First-principles data

NbSnPt2S8 [P2/m] by PBEsol+DMFT → largest lasting moment of a d shell in the paramagnet 0.244 μB, largest instantaneous moment of a d shell 1.675 μB, mass enhancement of the quasiparticles 1.150
ordered Co2Ge0.5Si0.5 [No. 123], at the lattice parameters of Pt4GeSi by r2SCAN → calculated band gap 0.0 eV
ScBi2FeO6 [No. 148] by vdW-DF-C09 → volume 13 Å³ per atom
Ni2ZrSnO6 [No. 146], spin-restricted by r2SCAN → calculated band gap 0.0 eV
CsMg3ZnSbAs2 [No. 25] by sX-LDA → calculated smallest direct gap 1.073 eV
C7H5Br2NO2 [No. 2] by rVV10 → energy of formation -0.2 eV per atom
LiZn2SbSe4 [No. 121] by r2SCAN → energy of formation -0.7 eV per atom
LuFeGe2 [No. 63] by PBEsol → density 9.254 g/cm³, mean distance to the nearest neighbour 2.459 Å, lattice constant a 3.989 Å, lattice constant b 16.73 Å, lattice constant c 4.045 Å, mean distance from the Lu site to its 15 nearest neighbours 3.117 Å
Cs2UO2Cl4 [C2/m], +3% biaxial strain in the (010) plane by r2SCAN → lowest optical phonon at the zone centre (negative if imaginary) 29.67 cm⁻¹, mean electronic relative permittivity 2.691, long-wavelength refractive index (mean over directions) 1.641 [measured: unstrained Cs2UO2Cl4 (C2/m): refractive index = 1.695 (at 589 nm, greatest principal value)]
CaC2 [No. 139], (110) biaxial strain, ε = -1.2% by PBE0 → calculated band gap 3.0 eV
LuTaSe4 [No. 13] by HSE06 → calculated band gap 1.2 eV
LaMnTiSn2 [No. 119] by LDA (remark: doubtful; without LO-TO splitting) → top optical phonon 271 cm⁻¹
LaIrCoO6 [No. 149], pressurized to 2 GPa by PBEsol (remark: doubtful) → density of states within about 0.2 eV of the Fermi level 0.440 states/eV per atom
Cu4Ag2PdIn3Sn2 [No. 6], +3% [001] uniaxial strain by PBEsol (remark: doubtful) → energy relative to the unstrained cell 2.364 meV/atom
MgSn2Sb2 [No. 166] by LDA (VWN) → calculated band gap 0.0 eV
Ag2SbAsSe4 [No. 74] by PET-MAD-S 1.6 (machine-learned potential) → shear modulus (Hill average) 21.71 GPa, Young's modulus (Hill average) 58.43 GPa, Poisson's ratio (Hill average) 0.346, longitudinal speed of sound in a polycrystal 3.722 km/s, transverse speed of sound in a polycrystal 1.807 km/s, elastic Debye temperature 213.4 K
RuCo4NiAl2 [No. 166] by r2SCAN → net moment 1.0 μB per atom
LiRuO3 [No. 14] by HSE06 (remark: doubtful) → net moment 0.2 μB per atom
Ag12NiIn3 [No. 123], -1.2% [001] uniaxial strain by SOGGA11 → density of states within about 0.4 eV of the Fermi level 0.384 states/eV per atom
ZnTe [P6422] by TPSSh → calculated band gap 1.1 eV [measured: ZnTe (F-43m): band gap = 2.3 eV (300 K)]
ScCrB4 [No. 65] by r2SCAN → energy of formation -0.7 eV per atom
Mo4SiC2P [No. 187] by rVV10 → volume 13 Å³ per atom
ramsdellite TiO2, (100) biaxial strain, ε = -1% by GW (G₀W₀@r²SCAN) → calculated smallest direct gap 4.292 eV [measured: unstrained TiO2 (anatase, I41/amd): smallest direct gap = 3.5 eV]
Ag5F4I [No. 87], (001) biaxial strain, ε = +2.25% by HSE06 → calculated band gap 1.7 eV
Re3Si [No. 225] by PBEsol → volume 14 Å³ per atom
RbLiPb2S3 [No. 8] by PBEsol → lowest optical phonon at the zone centre (negative if imaginary) 43.25 cm⁻¹
C16H8N2 [No. 2], pressurized to 2 GPa by HSE06+D3 → calculated band gap 1.9 eV
Mn4Fe3Al [Immm] by PBEsol (remark: doubtful) → lattice constant a 3.886 Å, lattice constant b 3.914 Å, lattice constant c 11.47 Å, density 7.886 g/cm³, mean distance to the nearest neighbour 2.380 Å
ordered Sn0.5Si2.5N4 [No. 82] by GFN1-xTB (tight binding) (remark: without LO-TO splitting) → top optical phonon 896 cm⁻¹
BaTa4C6 [No. 123], +1% [110] uniaxial strain by PBEsol → density of states within about 0.4 eV of the Fermi level 0.549 states/eV per atom, energy relative to the unstrained cell 0.409 meV/atom, uniaxial stress, positive in tension 0.940 GPa
TiFeCoGe [No. 216] by MACE-MPA-0 (machine-learned potential) → longitudinal speed of sound in a polycrystal 6.554 km/s, transverse speed of sound in a polycrystal 3.348 km/s, elastic Debye temperature 486.7 K
CdPb4S5 [No. 139] by evGW@r²SCAN → calculated smallest direct gap 1.350 eV